Calculated properties

With B3LYP, we obtain for half-Heusler YPdSb (space group F-43m) a calculated band gap of 0.9 eV.